First-principles data

Eu2H3I (space group No. 164) by r2SCAN → density ρ 6.50 g/cm^3, formation energy with respect to competing phases 1 meV per atom, E_coh 3.11 eV/atom
Be7Te5Se2 (space group No. 4) by HSE06 → enthalpy of formation -0.60 eV/atom
KNaMoO4 (space group Fdd2) by PBEsol → magnetic moment 0.00 μB/atom
MgBi2S4 (space group No. 166) by r²SCAN+rVV10 → magnetic moment 0.00 μB/atom
Na3YIBr5 (space group Fdd2) by r²SCAN+rVV10 → density ρ 3.58 g/cm^3, formation energy with respect to competing phases 15 meV per atom, E_coh 3.51 eV/atom
InLi3O3 (space group No. 148) by HSE06 → calculated E_g^dir 4.95 eV
Sr7Ni5Ga2O20 (space group C2) by r2SCAN → magnetic moment 0.00 μB/atom
Ag4O5Se (space group No. 82) by HSE06 → calculated band-gap energy 0.90 eV
(310) BeTlPS4 surface (space group No. 82) by r²SCAN+rVV10 (remark: perhaps lowered by a distortion) → specific surface energy 0.31 J/m^2
NaVTeO6 (space group P3) by r²SCAN+U → magnetic moment 0.00 μB/atom
LaNaS2 (space group No. 8) by r2SCAN → V/N 25.4 Å^3/atom
AlN cell with 2 extra O, 3 missing N and net charge +2 (structure ID 94076e) by PBEsol → energy difference ΔE with respect to the starting configuration -1.08 eV
ScCu2GeS4 (space group No. 8) by r2SCAN → enthalpy of formation -0.87 eV/atom
Al2FeTe4 (space group No. 82) by r2SCAN → V/N 31.3 Å^3/atom
GeH2[N(CH3)2]2 precursor at 120 °C by B3LYP-D3(BJ) energies with OrbMol vibrations in transition-state theory → base-10 logarithm of the selectivity for oxide 8.22
InScLa2O6 (space group No. 146) by r2SCAN → modulus of rigidity 67 GPa, E 172 GPa